Computed values

r2SCAN meta-GGA predicts that the (001) surface of Pb4La2O7 in P-1 has a γ_surf of 0.05 J m⁻².
r2SCAN+rVV10 gives AcMg₂Bi₂(112̄1) surface in No. 164 a γ_surf of 0.57 J m⁻².
r2SCAN meta-GGA gives Ag₂HfO₃(112̄0) surface in No. 161 a γ_surf of 0.72 J m⁻².
r2SCAN+rVV10 predicts that the (013) surface of Rb3CuO2F2 in Pmma (remark: perhaps lowered by a distortion) has a γ_surf of 0.23 J m⁻².
r2SCAN+U predicts that RbNi₂CoO₆(001) surface in No. 12 (spin-paired calculation) (remark: may be polar) has a γ_surf of 1.05 J m⁻².
r2SCAN meta-GGA gives Co₂B(332) surface in No. 140 a γ_surf of 2.77 J m⁻².
r2SCAN meta-GGA gives LiY₂Au₆(112) surface in No. 139 a γ_surf of 0.90 J m⁻².
r2SCAN meta-GGA gives the (11-20) surface of MgCu2Sn in P63/mmc a γ_surf of 0.73 J m⁻².
r2SCAN meta-GGA gives PtVB₅As₂P₄O₂₆(001) surface in No. 3 a γ_surf of 0.74 J m⁻².
r2SCAN+rVV10 gives SrZn₂Sb₂(011) surface in No. 62 a γ_surf of 0.65 J m⁻².
r2SCAN meta-GGA predicts that the (611) surface of In4Bi3 in I-43d has a γ_surf of 0.34 J m⁻².
r2SCAN meta-GGA gives the (10-11) surface of Ti3NbN4 in P63/mmc a γ_surf of 2.16 J m⁻².
r2SCAN+rVV10 predicts that the (100) surface of Ag2CdSiTe2Se2 in C2 (remark: may be polar) has a γ_surf of 0.80 J m⁻².
r2SCAN meta-GGA predicts that the (10-12) surface of Li2MgCrRe2B6P12 in P31m (no spin) (remark: may be polar) has a γ_surf of 1.75 J m⁻².
r2SCAN+rVV10 gives the (11-3) surface of Cs4Te3S3 in P21 a γ_surf of 0.31 J m⁻².
r2SCAN meta-GGA gives Zn₁₀Ni₃O₁₆(310) surface in No. 12 (spin-paired calculation) (remark: may be polar) a γ_surf of 1.11 J m⁻².